Calculated properties

TaSi₂ (P6₂22, no. 180), isolated [101̄0] nanowire with a diameter of 0.82 nm, made, 30 atoms per repeat, as Ta10Si20 by DFT (r2SCAN) (remark: this method missed its lab check on elements' work functions) => work function Φ 4.24 eV
adlayer of NiCp on Al-terminated Ni2Al3(10-11), 1.21 nm² cell by rev-vdW-DF2 (remark: a forced packing, past saturation) => WF at 5.0 per nm² 4.22 eV, layer-averaged Bader charge of the adsorbates at a surface density of 5.0 nm⁻² -1.45 e